lutetium monosilicide (Cmcm, no. 63) was studied in r²SCAN, where its colour CIELAB (L*) equals 71, its colour CIELAB (a*) equals -1, its colour CIELAB (b*) equals -4 and its colour CIELAB (C*) equals 4. CaNi3Ge2 (P6/mmm) was studied in r²SCAN, where its colour CIELAB (L*) equals 74, its colour CIELAB (a*) equals 1, its colour CIELAB (b*) equals 7 and its colour CIELAB (C*) equals 7. Pd$_{3}$Zr$_{2}$Mg$_{2}$ (R3m, no. 160) was studied in r²SCAN, where its colour CIELAB (L*) equals 76, its colour CIELAB (a*) equals -3, its colour CIELAB (b*) equals 8 and its colour CIELAB (C*) equals 9. Within r²SCAN, PbTl$_{2}$Ca$_{3}$ (Cmmm, no. 65) is found to have a colour CIELAB (L*) of 85, a colour CIELAB (a*) of 3, a colour CIELAB (b*) of 18 and a colour CIELAB (C*) of 18. Within r²SCAN, Cu$_{4}$MgCa$_{2}$Si$_{3}$ (P$\bar{4}$m2, no. 115) is found to have a colour CIELAB (L*) of 76, a colour CIELAB (a*) of 8, a colour CIELAB (b*) of 6 and a colour CIELAB (C*) of 10. Within r²SCAN, AuCu$_{3}$Sc$_{2}$ (P4mm, no. 99) is found to have a colour CIELAB (L*) of 75, a colour CIELAB (a*) of -4, a colour CIELAB (b*) of -1 and a colour CIELAB (C*) of 4. Within r²SCAN, Ba2Au15In2 (R-3m) is found to have a colour CIELAB (L*) of 82, a colour CIELAB (a*) of 5, a colour CIELAB (b*) of 11 and a colour CIELAB (C*) of 12. Within r²SCAN, Th$_{5}$Ge$_{4}$As (I4/m, no. 87) is found to have a colour CIELAB (L*) of 70, a colour CIELAB (a*) of -1, a colour CIELAB (b*) of -2 and a colour CIELAB (C*) of 2.